Computed values

* monoclinic ordered ZnSnSb1.5As0.5 [No. 5], silver at the zinc position: a hydrogen-like model (on r2SCAN+rVV10's band mass) (remark: a hydrogen-like estimate) EA − EV 0.02 eV, deepest defect level measured from the nearest band edge 0.02 eV